DFT results

Task: estimate the r2SCAN on HSE06 geometries result for a Ga–vacancy defect pair (Ga_Al–Vac_O) in α-Al2O3 (charge +1, spin 1/2, about C1 symmetry, nucleus: O with 3 Al at 1.84 to 1.97 Å and 1 Ga at 1.90 Å, 1.9 Å from the atom with the most spin) (remark: this charge is never the stable one; in a test radical the isotropic part was over 25% off the all-electron value).
Answer: ¹⁷O A_iso -20.2 MHz and electron–nuclear dipolar coupling constant T for ¹⁷O (A∥ = A_iso + 2T) -5.73 MHz